Calculated properties

With r2SCAN+rVV10, we obtain for a single Nb adatom on two layers of pseudomorphic Nb on Mo(110) (remark: functionals disagree on its spin; the added element's arrangement is assumed) a shortest interatomic distance to Nb at the equilibrium adsorption site (lowest in energy) of 2.57 angstrom, a height h at the preferred adsorption site, above the top atom of the clean surface of 1.92 angstrom, a Bader charge at the most stable site of -0.01 e and a magnitude of the adatom's Hirshfeld magnetic moment (spin only) at the lowest-energy site of 1.35 Bohr magnetons.
With r2SCAN+rVV10, we obtain for a lone Cu adatom on two epitaxial Nb monolayers strained to the in-plane lattice of the underlying Ta(110) (remark: the added element's arrangement is assumed) a nearest Nb neighbor distance in the transition-state geometry of the most favorable hop of 2.53 angstrom, an adatom z coordinate at the saddle point of the easiest hop, with the clean surface's topmost atom at z = 0 of 1.97 angstrom, a Bader charge at the saddle point for the most favorable hop of -0.45 e and an abs(μ_spin) on the adatom (Hirshfeld, easiest-hop saddle) of 0.00 Bohr magnetons.
Calculations on a single ruthenium atom on the (110) face of niobium with r2SCAN+rVV10 yield a nearest Nb neighbor distance in the transition-state geometry of the most favorable hop of 2.34 angstrom, an adatom z coordinate at the saddle point of the easiest hop, with the clean surface's topmost atom at z = 0 of 1.74 angstrom, a Bader charge at the saddle point for the most favorable hop of -0.88 e and an abs(μ_spin) on the adatom (Hirshfeld, easiest-hop saddle) of 0.00 Bohr magnetons.